Compound	Space group	Method	Bulk modulus [GPa]
FrSnBr3	Pm-3m	PBEsol	23
Pd4Ge	Cmmm	PBEsol	177
trigonal Hf6CO2	P-31m, no. 162	r2SCAN	180
Sn6SSe5	C2/m	PBEsol	56